* Ge, pair made of nitrogen at a substitutional site and aluminum at a substitutional site, at the measured lattice, charge 0, C3v symmetry, local vibrational mode: the 4th highest of 4: DFT-r2SCAN 2nd highest kinetic energy distribution (KED) fraction among the 3 germanium atoms 2.13 Å from the defect's nitrogen 0.04, fraction of the mode's kinetic energy on a Ge atom 2.13 Å from the defect's N atom (3rd largest fraction among 3 such atoms) 0.04, angle between ⟨111⟩ and the displacement of the defect Al atom 0 degrees
* corundum (Al2O3), pair made of hafnium incorporated on the aluminum sublattice and fluorine incorporated on the oxygen sublattice, charge-state-specific ground-state geometry: DFT-HSE06 (remark: not checked against measurements) Ω_rel for q = +1 with EF at the valence-band maximum 13.7 Å³, relaxation volume ΔV_rel of the +1 charge state, Fermi energy at the conduction band edge 22.0 Å³
* Y/Al co-doped BaTiO3 perovskite (4 Y replacing Ba and 4 Al replacing Ti per 8 f.u.), single SQS, zero stress, space group P1, pseudocubic axes with a ≤ b ≤ c: PBEsol on r2SCAN+rVV10 geometries (remark: not checked against measurements) mean O Born charge Z* parallel to a -2.73 e, mean Born effective charge Z*bb of O -2.74 e, site-averaged BEC of O along c -2.61 e
* pristine Pt(111), surface Pt atom (bonded to H and 9 Pt; level with the adsorbate-free surface's top heavy atom; one of 6 alike) beside reacted GeH4 (split into GeH (on Pt) and 3 × H (on Pt)), 0.94 nm⁻² coverage: r2SCAN ΔSCF on r2SCAN+rVV10 geometries (remark: its lab check passed, but had no case like this; other products may be lower) BE(Pt 4f7/2) relative to the Fermi edge with single-line experimental calibration 70.92 eV, Pt 4f7/2 BE shift from the substrate signal -0.14 eV, initial-state Pt 4f7/2 chemical shift referenced to the substrate signal -0.34 eV, relaxation contribution to the Pt 4f7/2 chemical shift with respect to the substrate peak 0.20 eV
* a-SiO2 with 4.1 surface OH sites per nm², band of the Si-O stretch of OH bonded to Si (mixed with the bend of OH bonded to Si; motion of the slab's own bonds; the higher in wavenumber of 2 such; one mode per cell) at the reacting site before the step O-H* + SiMe3(NMe2) → O-SiMe2(NMe2)* + CH4, 1.5 nm² surface cell: DFT-PBEsol (remark: one small patch, and a learned potential made the glass) ⟨d⟩ of the stretching bonds 1.602 Å
* cristobalite-like GeSe2 (space group I-42d), Cu on Ge's site: DFT-HSE06 distance between Cu and its nearest neighbor Se in the +3 charge state 2.44 Å, magnitude of the Cu displacement from its lattice site for defect charge +3 2.47 Å, distance between Cu and its nearest neighbor Se in the +1 charge state 2.35 Å, magnitude of the Cu displacement from its lattice site for defect charge +1 1.95 Å, distance between Cu and its nearest neighbor Se in the 0 charge state 2.28 Å, magnitude of the Cu displacement from its lattice site for defect charge 0 1.05 Å
* β-Si3N4(10-10) with 4.5 NH2 and 4.5 NH per nm², band of the symmetric N-H stretch of hydrogen-bonded NH2 bonded to Si (4 modes per cell) at the reacting site before the step N-H* + Hf(NMe2)4 → N-Hf(NMe2)3* + HNMe2, 1.3 nm² cell: r2SCAN+rVV10 (remark: not checked against measurements) IIR per cell (E ⊥ surface) 10 km/mol
* In on Hf's site near the interface of amorphous HfO2 on amorphous InGa3Zn2O8, 1.8 Å into the amorphous HfO2 from interface 1, at a site bonded to 6 O: HISS (remark: one site in one model; involves a charge at which the stack's own anions bond to each other; the same calculation in HSE06 missed its lab check) thermodynamic charge-state transition energy (+1/-1) measured from the valence band top of amorphous InGa3Zn2O8 2.31 eV
* amorphous In-Zn oxide (In:Zn = 1:2), O atom (bonded to 2 In and 2 Zn; 3.01 Å from the defect) at an O vacancy holding one H (charge +1; as H on metal; the missing O was bonded to 2 In and 2 Zn; nearest metals Zn at 1.9 Å, In at 2.0 Å, Zn at 2.3 Å, In at 2.4 Å and Zn at 3.3 Å): LAK on r2SCAN geometries (remark: such values missed their lab check; a learned potential made the glass) ¹⁷O C_Q 2.18 MHz
* bare Pnma-NiSi(010) (shortest cell edge along b), N atom (bonded to 2 C and Hf, and to Si of the surface; one of 2 alike) of intact adsorbed Hf(NEtMe)4, 0.44 nm⁻² coverage: RPBE ΔSCF on r2SCAN+rVV10 geometries (remark: its lab check passed, but had no case like this; the thin slab distorts; the surface is metastable, as it has a lower form) BE(N 1s) relative to the Fermi edge with single-line experimental calibration 399.41 eV
* CdTe (space group No. 216), under [221] uniaxial tensile stress: RPBE (remark: not checked against measurements) engineering strain at the peak of the tensile stress–strain curve 15 %
* amorphous In-Ga-Zn oxide (In:Ga:Zn = 3:2:1), O atom (bonded to 3 In and 1 Zn; 3.31 Å from the defect) at interstitial H (charge -1; as H on metal; nearest metals Zn at 1.6 Å, In at 1.9 Å, In at 2.8 Å, Ga at 3.1 Å and In at 3.4 Å): HSE06 on r2SCAN geometries (remark: such values missed their lab check; a learned potential made the glass; usually not the lowest form at this charge; includes a lasting rearrangement of the glass) ¹⁷O C_Q 2.35 MHz
* the reaction NH3* + Cl* → NH2* + HCl* on Si-terminated Mo5Si3(110): harmonic transition-state theory on RPBE//rev-vdW-DF2 base-10 logarithm of the per-site forward rate constant in s⁻¹ at 200 °C and unit coverages -1.5, base-10 logarithm of the per-site forward rate constant in s⁻¹ at 300 °C and unit coverages 1.0, base-10 logarithm of the per-site forward rate constant in s⁻¹ at 400 °C and unit coverages 2.7, log10 of the reverse rate coefficient in s⁻¹ per surface site at 300 °C, for unit coverages of the reacting species 6.7
* the reaction Al(N(CH3)2)(acac)* → Al(acac)* + N(CH3)2* on Al-terminated Ni2Al3(10-11), acac: acetylacetonate: harmonic transition-state theory on r2SCAN+rVV10//rev-vdW-DF2 (remark: the same calculation in rev-vdW-DF2 missed its lab check on barriers) log10 of the rate constant of the forward reaction in s⁻¹ at 200 °C 3.9, log10 of the rate constant of the forward reaction in s⁻¹ at 300 °C 5.6, log10 of the rate constant of the forward reaction in s⁻¹ at 400 °C 6.8, log10 of the reverse rate coefficient in s⁻¹ per surface site at 300 °C, for unit coverages of the reacting species 7.7
* HF-mediated Si–N bond cleavage in the Si(NH2)2(OH)-NHSiH3 cluster model of SiN_x in water, no extra explicit H2O, [etchant] = 1 M, alternative associative pathway, not the lowest found: ωB97M-V/SMD//B3LYP-D4 (remark: this method missed its lab check; ωB97M-V's Si-N barriers are far below those from measured etch rates) Gibbs free energy barrier at 25 °C (largest rise from the reactants or any preceding minimum) 120.8 kJ/mol
* α-quartz GeO2, missing germanium atom, total magnetic moment 1 μB for q = -3 and 0 μB for q = -4: DFT-r2SCAN (remark: one charge is never the lowest (negative U); an unsure charge correction; one vibration describes it poorly; such values missed their lab check) 1D effective phonon energy ħΩ, charge -3, -3/-4 CCD 15 meV, mean number of phonons emitted (Huang–Rhys factor) on relaxing in charge state -4 from the charge -3 geometry 46, 1D effective phonon energy ħΩ, charge -4, -3/-4 CCD 26 meV
* amorphous In-Ga-Zn-O (In:Ga:Zn = 10:1:1), O atom (bonded to 3 In and 1 Zn; 3.27 Å from the defect) at interstitial H (charge +1; as a hydroxyl; nearest metals Zn at 2.5 Å, In at 2.8 Å, In at 2.9 Å, In at 2.9 Å and In at 3.0 Å): HSE06 on r2SCAN geometries (remark: such values missed their lab check; a learned potential made the glass) ¹⁷O C_Q 1.90 MHz
* zinc-blende BAs, pair made of beryllium incorporated on the boron sublattice and an arsenic-on-boron antisite defect, charge +1, atom: As with 4 As at 2.34 to 2.36 Å, part of the defect: r2SCAN ΔSCF (remark: such values missed their lab check; one k-point can split like atoms by about 0.3 eV) As 3d core-level binding energy shift from the defect-free crystal 1.31 eV, As 3d BE shift due to initial-state effects, relative to the perfect lattice 1.71 eV, final-state relaxation contribution to the As 3d BE shift from the perfect-lattice value -0.40 eV
* amorphous In-Ga-Zn-O (In:Ga:Zn = 1:1:4), Zn atom (with a share of the trapped electrons; neighbours O at 1.86 and 2.01 Å; H at 2.00 Å; nearest metal In at 2.57 Å; 2.0 Å from the defect) at an O vacancy holding one H (charge -1; as H on metal; the missing O was bonded to 1 In and 3 Zn; nearest metals Zn at 1.7 Å, Zn at 1.9 Å, Zn at 2.0 Å, In at 2.4 Å and Zn at 3.6 Å): DFT-r2SCAN (remark: not checked against measurements; a learned potential made the glass; it may ionize in a larger cell; metals trap two of the electrons, and in HSE06 such forms are almost never as stable as charge +1; includes a lasting rearrangement of the glass; without the cell's charged background, about 0.2 eV higher per unit of positive charge; with the core hole its sign may differ) Zn 1s binding energy shift without final-state effects, relative to the Zn average in the defect-free film 1.03 eV, initial-state chemical shift of the Zn 1s XPS binding energy from the same atom's defect-free value 0.48 eV
* vacant O site near the boundary between non-crystalline ZrO2 and non-crystalline Al2O3, d = 5.2 Å from interface 1 into a-Al2O3, local coordination 3 × Al: DFT-HSE06 (remark: one site in one model; a nearby site is lower; a lower state of another sort isn't counted; a lower structure may be missing; this method missed its lab check) thermodynamic charge-state transition energy (+2/0) measured from the valence band top of amorphous ZrO2 2.58 eV, Ec − E(+2/0), amorphous ZrO2 2.48 eV, thermodynamic charge-state transition energy (+2/0) measured from the valence band top of amorphous Al2O3 2.45 eV, Ec − E(+2/0), amorphous Al2O3 2.98 eV
* amorphous In-Ga-Zn-O (In:Ga:Zn = 3:1:1), O atom (bonded to 1 In, 1 Ga and 1 Zn; 3.59 Å from the defect) at an O vacancy with one H 2.7 Å away (charge -1; as H on metal; the missing O was bonded to 4 In; the metals nearest to the vacant site are In at 1.9 Å, In at 2.3 Å, In at 2.6 Å, In at 2.7 Å and In at 2.8 Å): HSE06 on r2SCAN geometries (remark: such values missed their lab check; a learned potential made the glass; it may ionize in a larger cell; metals trap two of the electrons, and in HSE06 such forms are almost never as stable as charge +1) ¹⁷O C_Q 5.52 MHz
* reaction chd* → cyclo[CH2CHCHCHCHCH]* + H* on Ru(0001) precovered with 1.9 (MeCp) per nm², 1.59 nm² cell, chd: 1,3-cyclohexadiene: harmonic transition-state theory on r2SCAN+rVV10//rev-vdW-DF2 (remark: the same calculation in rev-vdW-DF2 missed its lab check on clean surfaces' barriers; may be too fast, as any rise to the separated fragments isn't counted) log10 of the rate constant of the forward reaction in s⁻¹ at 200 °C 11.8, log10 of the rate constant of the forward reaction in s⁻¹ at 300 °C 12.0, log10 of the rate constant of the forward reaction in s⁻¹ at 400 °C 12.1
* 4H-SiC, pair made of sulfur incorporated on the carbon sublattice and magnesium incorporated on the silicon sublattice, 4H polytype, charge +1, spin 1/2, on the quasi-cubic site of C and the quasi-cubic site of Si, about C1 symmetry, nucleus: Si with 4 C at 1.87 to 1.91 Å, 1.87 Å from the atom with the most spin: DFT-HSE06 atomic spin population (Voronoi partitioning) 0.003 electrons, local s-channel spin population (PAW-sphere projection) -0.003 electrons, p-orbital spin population in the atom's PAW sphere -0.007 electrons, integrated d spin density inside the atomic PAW sphere 0.010 electrons
* amorphous In-Ga-Zn-O (In:Ga:Zn = 4:1:1), O atom (bonded to 4 In; 2.68 Å from the defect) at an O vacancy (charge 0; the missing O was bonded to 4 In; nearest metals In at 2.0 Å, In at 2.1 Å, In at 2.5 Å, In at 2.7 Å and Ga at 3.4 Å): DFT-r2SCAN (remark: such values missed their lab check; a learned potential made the glass) ¹⁷O C_Q -3.19 MHz, EFG asymmetry parameter η 0.54
* PtSi (space group No. 62), decohesion between adjacent (101) planes, MnP-type, b < a < c, cleaved between atomic layers 0.78 Å apart, both faces Si-terminated: PBEsol on rescaled r2SCAN geometries (remark: not checked against measurements; in r2SCAN the structure is unstable, or nearly so, even before it's strained) work of cleavage into two relaxed (1×1) surfaces 2.96 J/m², rigid W_sep (both faces together, unrelaxed) 3.44 J/m², ideal cleavage strength (rigid separation, estimated at the opening where the r2SCAN stress peaks) 28.4 GPa
* initially clean InP(110) after adsorption of 12.2 O atoms per nm², 1.47 nm² supercell: r2SCAN+rVV10 (remark: a rebuilt layer, which a real surface needn't reach; this method missed its lab check on level shifts) change in the vacuum level from the unmodified surface, with potentials aligned deep in the slab 0.36 eV
* a single C adatom on Rh(111): DFT-PBEsol (remark: not checked against measurements) adsorption energy referenced to the isolated gas-phase atom (negative if bound) -7.965 eV
* adsorbed Si2Cl6 on the Si-terminated (110) surface of Mo3Si at a preadsorbed Si coverage of 8.9 atoms nm⁻², supercell area of 1.35 nm²: RPBE//rev-vdW-DF2 (remark: the same calculation in rev-vdW-DF2 missed its lab check on clean surfaces; it binds differently on the clean surface) change in adsorption energy relative to the clean surface (positive = weaker binding) -0.51 eV
* gaseous LaH(NEtMe)2, name: bis(ethylmethylamido)hydridolanthanum: G0W0@ωB97X-D3(BJ)//ωB97X-D3(BJ) (remark: not checked against measurements) EB of occupied level 13 (numbered from the HOMO, degenerate levels grouped) 15.3 eV, EB of occupied level 14 (numbered from the HOMO, degenerate levels grouped) 15.7 eV, EB of occupied level 15 (numbered from the HOMO, degenerate levels grouped) 18.8 eV, EB of occupied level 16 (numbered from the HOMO, degenerate levels grouped) 18.9 eV, EB of occupied level 17 (numbered from the HOMO, degenerate levels grouped) 21.2 eV, EB of occupied level 18 (numbered from the HOMO, degenerate levels grouped) 23.6 eV
* sp²-bonded amorphous BN with a single Sr interstitial, charge q = +2, average of all cells: PBEsol on r2SCAN geometries (remark: not checked against measurements; the glass is a bond-switching model; the glass settles at the lowest site, which raises the barrier) activation barrier for moving 10 Å from the ground-state site 2.64 eV
* BN (space group F-43m), O on N's site next to interstitial H, charge 0, C3v symmetry, local vibrational mode: the highest of 2, mainly a stretch of B-H: DFT-r2SCAN 1D anharmonic fundamental frequency along this mode 3015 cm^-1, ν_anh(0→2) 5966 cm^-1, anharmonically corrected fundamental band position after H-to-D exchange 2211 cm^-1, hydrogen-to-deuterium ratio of anharmonic vibrational wavenumbers 1.364, relative anharmonic shift from the harmonic wavenumber -2.1 %
* 3C polytype of SiC (F-43m) with zinc substituting for 3.12% of the carbon at a dopant density of 1.5×10²¹ cm⁻³, periodic charge-neutral doping, pristine r2SCAN lattice constants, SOC not included: DFT-r2SCAN (remark: not checked against measurements) M_tot per dopant 2.01 μ_B, Zn local moment 0.39 μ_B, moment carried by the atoms neighbouring zinc 0.41 μ_B